Calculated properties

| compound | space group | case | functional | remark | isotropic ¹³C hyperfine coupling a [MHz] | axial ¹³C hyperfine coupling b (A∥ = a + 2b) [MHz] | net spin on the atom (in its Voronoi cell) [electrons] |
|---|---|---|---|---|---|---|---|
| 3C-SiC | F4̄3m, no. 216 | carbon-site chlorine, 3C polytype, charge +2, spin 1/2, about Td symmetry, nucleus: C with 4 Si at 1.88 to 1.89 Å, 3.27 Å from the atom with the most spin, mean of 12 alike | PBEsol on HSE06 geometries | the cell is far too small for this state | 2.72 | -0.03 | 0.003 |